Computed values

r²SCAN predicts that Sc₂PtSi in Amm2 has a Pt–Si nearest-neighbor distance of 2.59 Å, a Sc–Pt nearest-neighbor distance of 2.80 Å and a Sc–Si nearest-neighbor distance of 2.81 Å.
r2SCAN+U predicts that Mg₂VWO₆ in P2₁/c has a bulk modulus B_0 of 188 GPa.
r2SCAN+rVV10 gives LaCuTe2 in P21/c an average Bader volume of La of 22.8 Å^3, an average Bader volume of Cu of 15.8 Å^3 and an average Bader volume of Te of 36.2 Å^3.
r²SCAN predicts that La₈Si₅As in I4̄ has an interband imaginary permittivity ε″ at 3 eV of 13 and an interband imaginary permittivity ε″ at 5 eV of 7.9.
r2SCAN+U+rVV10 shifted to the HSE06 gap gives K2MnSnBr6 in R-3 a long-wavelength refractive index of 1.99, an ε_inf of 3.98, a refractive index at 589 nm of 2.10, a birefringence in the long-wavelength limit of 0.043, a birefringence at 589 nm of 0.047 and an Abbe number V_d of 12.
r²SCAN gives Sc₂Rh₃In₂ in R3̄m an abs(C_Q) for In of 207 MHz and a highest pure quadrupole resonance frequency of indium of 34.4 MHz.
r²SCAN gives La₇Pt₃ in P6₃mc a D(E_F) with spin-orbit interaction of 1.02 per eV per atom and an E_coh (SOC) of 5.07 eV per atom.
r2SCAN+rVV10 predicts that C₂HO₂Br₃ in C2/c has a calculated minimum vertical gap between the valence and conduction bands of 3.79 eV.
r²SCAN predicts that CaMg₂Cu₂Ge₂ in R3̄m has a ρ × λ (worst axis) of 35.4 ×10⁻¹⁶ Ω m².
r²SCAN gives Mg2Pd4CuSb in R-3m an average Bader volume of Mg of 5.4 Å^3, an average Bader volume of Pd of 20.3 Å^3, an average Bader volume of Cu of 13.2 Å^3 and an average Bader volume of Sb of 20.1 Å^3.
r2SCAN+rVV10 predicts that Tl₂HfBr₄Cl₂ in C2/m has an effective mass of holes in the c direction of 0.82 m₀, a b-axis hole effective mass of 1.0 m₀ and a hole effective mass along a* of 3.4 m₀.
r²SCAN gives LaRh₂Ge₂ in P4/nmm a Rh–Ge nearest-neighbor distance of 2.48 Å and a La–Ge nearest-neighbor distance of 3.26 Å.